First-principles data

Compound	System	Theory	Remark	Result
hydrogenated amorphous silicon carbonitride (SiCN:H) with 39% H (modelled as Si36N22C28H54)	reaction Si-N + NH3 → Si-NH2 + H-N of one molecule with one Si-N bond, at one 1.72 Å bond picked as typical, with the attacked Si bonded to 2 N and 2 C, and the leaving N to 3 Si at angles of 113° and 121° to the bond	PBE0-D3(BJ) on r2SCAN+rVV10 geometries	the glass is a bond-switching model; the attacked bond doesn't fully break	calculated Γ–Γ gap of the periodic cell in the product configuration 5.31 eV
TiO2 (amorphous)	reaction Ti-O + H2O → Ti-OH + H-O of one molecule with one Ti-O bond, single site chosen for a low-energy product: bond length 1.82 Å, Ti under attack with 5 O neighbors, departing O with 2 Ti neighbors and a bond angle of 146°	PBE0-D3(BJ) on r2SCAN+rVV10 geometries	a learned potential made the glass; the attacked bond doesn't fully break	calculated E_LUMO − E_HOMO at Γ for the TS cell 4.94 eV; calculated Γ–Γ gap of the periodic cell in the product configuration 4.91 eV
Hf2Si2O5N2 (amorphous)	reaction Hf-O + H2O → Hf-OH + H-O of one molecule with one Hf-O bond, for a single Hf–O bond of 2.11 Å chosen as representative, the attacked Hf having 4 O and 2 N nearest neighbours and the leaving O having 1 Si and 2 Hf, at 97° and 100° to the bond	PBE0-D3(BJ) on r2SCAN+rVV10 geometries	a learned potential made the glass; the attacked bond doesn't fully break	calculated Γ–Γ gap of the periodic cell in the product configuration 5.13 eV
amorphous organosilicate dielectric (SiCOH) with a CH2 bridge fraction of 0.25 (model composition Si32C16O48H32)	reaction Si-O + HBr → Si-Br + H-O of one molecule with one Si-O bond, single site chosen for a low-energy product: bond length 1.62 Å, Si under attack with 4 O neighbors, departing O with 2 Si neighbors and a bond angle of 131°	PBE0-D3(BJ) on r2SCAN+rVV10 geometries	the glass is a bond-switching model; the highest of 2 saddles	calculated E_LUMO − E_HOMO at Γ for the TS cell 5.89 eV
fluorosilicate glass (SiOF) with 7 atomic percent fluorine (model composition Si36F8O68)	reaction Si-O + H2 → Si-H + H-O of one molecule with one Si-O bond, attack at the Si of one SiO4 unit, 1.62 Å bond taken as typical, leaving O shared by 2 Si with a bridging angle of 150°	PBE0-D3(BJ) on r2SCAN+rVV10 geometries	the glass is a bond-switching model	calculated Eg (Γ point, unreacted cell without the molecule) 8.47 eV; calculated Eg(Γ) of the cell in the reactant complex 8.51 eV; calculated E_LUMO − E_HOMO at Γ for the TS cell 7.46 eV; calculated Γ–Γ gap of the periodic cell in the product configuration 8.18 eV
Si44N62H26 model of a-SiN:H with 20% hydrogen content	reaction Si-H + HF → Si-F + H2 of one molecule with one Si-H bond, for a single 1.48 Å bond chosen for its low-energy transition state, bond lengths at the attacked atom Si–H 1.48 Å and Si–N 1.71, 1.76 and 1.79 Å, departing H bound to 1 Si	r2SCAN+rVV10	the glass is a bond-switching model	calculated Eg (Γ point, unreacted cell without the molecule) 4.00 eV; calculated Eg(Γ) of the cell in the reactant complex 4.17 eV; calculated Γ–Γ gap of the periodic cell in the product configuration 4.00 eV
amorphous SiBCN containing 8 atomic percent hydrogen (modeled as Si28B24N54C8H10)	reaction Si-N + H2 → Si-H + H-N of one molecule with one Si-N bond, one site chosen for a low TS energy: bond length 1.86 Å, Si under attack bound to 3 N and 1 C, departing N bound to 3 Si at 107° and 119° from the bond	PBE0-D3(BJ) on r2SCAN+rVV10 geometries	the glass is a bond-switching model; this glass's gap and easiest reactions may be those of defects	calculated Eg (Γ point, unreacted cell without the molecule) 4.30 eV; calculated Eg(Γ) of the cell in the reactant complex 4.30 eV; calculated E_LUMO − E_HOMO at Γ for the TS cell 4.32 eV; calculated Γ–Γ gap of the periodic cell in the product configuration 4.34 eV
Si3N4 (amorphous)	reaction Si-N + NH3 → Si-NH2 + H-N of one molecule with one Si-N bond, attack on Si bonded to 4 N, cleaving one typical 1.74 Å bond to N that links 3 Si, at 109° and 130° to that bond	r2SCAN+rVV10	a learned potential made the glass	calculated Eg (Γ point, unreacted cell without the molecule) 3.24 eV; calculated Eg(Γ) of the cell in the reactant complex 3.18 eV
LaAlO3 (amorphous)	reaction La-O + NH3 → La-NH2 + H-O of one molecule with one La-O bond, local geometry of one bond selected for a low transition state: length 2.28 Å, La–O–La angles involving it 103° and 114°, 6 O nearest neighbours at the attacked La, 3 La at the leaving O	PBE0-D3(BJ) on r2SCAN+rVV10 geometries	a learned potential made the glass	calculated Eg (Γ point, unreacted cell without the molecule) 6.04 eV; calculated Eg(Γ) of the cell in the reactant complex 6.07 eV
porous organosilicate glass (SiCOH) with two methyl groups to three Si (modelled as Si27C18O45H54)	reaction Si-CH3 + H2 → Si-H + CH4 of one molecule with one Si-CH3 bond, at one 1.84 Å bond picked as typical, with the attacked Si bonded to 3 O and 1 C, and the leaving C to 3 H and 1 Si at angles of 111°, 111° and 112° to the bond	PBE0-D3(BJ) on r2SCAN+rVV10 geometries	the glass is a bond-switching model	calculated Eg (Γ point, unreacted cell without the molecule) 7.70 eV; calculated Eg(Γ) of the cell in the reactant complex 7.75 eV; calculated E_LUMO − E_HOMO at Γ for the TS cell 6.22 eV; calculated Γ–Γ gap of the periodic cell in the product configuration 7.73 eV
borophosphosilicate glass (BPSG) with 3 B and 2 P atoms per 14 Si atoms (Si28B6P4O75 cell)	reaction B-O + H2 → B-H + H-O of one molecule with one B-O bond, for cleavage of one 1.36 Å bond chosen for its low final-state energy, with attack on B bound to 3 O and the leaving O bridging 1 B and 1 Si at 149°	PBE0-D3(BJ) on r2SCAN+rVV10 geometries	the glass is a bond-switching model	calculated Eg (Γ point, unreacted cell without the molecule) 7.81 eV; calculated Eg(Γ) of the cell in the reactant complex 7.85 eV; calculated E_LUMO − E_HOMO at Γ for the TS cell 7.75 eV; calculated Γ–Γ gap of the periodic cell in the product configuration 7.83 eV
Si36O75H6 model of amorphous SiO2 with a 1:6 OH-to-Si ratio	reaction Si-O + HCl → Si-Cl + H-O of one molecule with one Si-O bond, attack at the Si of one SiO4 unit, 1.64 Å bond taken as typical, leaving O shared by 2 Si with a bridging angle of 132°	PBE0-D3(BJ) on r2SCAN+rVV10 geometries	the glass is a bond-switching model; the highest of 2 saddles	calculated E_LUMO − E_HOMO at Γ for the TS cell 6.96 eV
hydrogenated amorphous silicon carbide (a-SiC:H, 42 at.% H, Si40C44H60 cell)	reaction Si-Si + H2 → Si-H + H-Si of one molecule with one Si-Si bond, representative site, bond length 2.41 Å, first shell of attacked Si: 3 C + 1 Si, first shell of leaving Si: 3 C + 1 Si at 100°, 104°, 118° to the bond	r2SCAN+rVV10	the glass is a bond-switching model; the highest of 4 saddles; the search may have missed a lower form	calculated E_LUMO − E_HOMO at Γ for the TS cell 1.87 eV